reaction WCl$_{5}$* + Si* → WCl$_{4}$* + SiCl* on Si-terminated tetragonal WSi$_{2}$(112) precovered with 14.5 Si per nm², supercell area of 1.24 nm²; harmonic transition-state theory on rev-vdW-DF2 (remark: this method missed its lab check on clean surfaces' barriers; the surface itself rearranges; an adsorbed state may be short-lived; the layer rearranges into a lower form than its reference; the barrier may be too high, as the path starts above the reactants' lowest state; the search may have missed a lower arrangement of the layer; the path may rise further; only an estimate, as no saddle converged; further bonds break past the saddle); log10 of the reverse rate coefficient in s⁻¹ per surface site at 300 °C, for unit coverages of the reacting species -8.0